First-principles data

Formula	Symmetry	Method	Volume [Å3/atom]
SrEuS2	No. 123	r²SCAN+rVV10	26